DFT results

We ran PET-MAD-S 1.6+D3(BJ) (machine-learned potential) on KMg₄Sb₃ [#123] and found that its cell volume per atom is 29 Å³/atom.
We ran mBEEF on ScBiSe₃ [#11] and found that its cell volume per atom is 29 Å³/atom.
When Ag₂Sc₂S₃Se [#5] is calculated with DFT-PBEsol, the cell volume per atom is 24 Å³/atom.
We ran optB88-vdW on ZrPt₂Se₄Te₂ [#156] and found that its cell volume per atom is 25 Å³/atom.
We ran HSE06+D3(BJ) on C₂ZnN₂S₂ [#14] and found that its cell volume per atom is 17 Å³/atom.
We ran PET-MAD-S 1.6 (machine-learned potential) on BaTa₂As₂O₁₁ [#166] and found that its cell volume per atom is 16 Å³/atom.
We ran MACE-MPA-0 (machine-learned potential) on CaCuAl₆ [#123] and found that its cell volume per atom is 19 Å³/atom.
We ran PET-OMAD-S (machine-learned potential) on Sc₆AlGaSi₄ [#12] (+1.6% biaxial strain in the (001) plane) and found that its cell volume per atom is 19 Å³/atom.
When V₂AlZn₂ [#1] is calculated with HISS, the cell volume per atom is 14 Å³/atom.
When RhCu₂In [#123] is calculated with SCAN, the cell volume per atom is 14 Å³/atom.
We ran r2SCAN+D3(BJ) on TiSnTaSe₆ [#156] (+1% biaxial strain in the (10-10) plane) and found that its cell volume per atom is 24 Å³/atom.
We ran MACE-MPA-0 (machine-learned potential) on Ca₃TaN₃ [#63] and found that its cell volume per atom is 17 Å³/atom.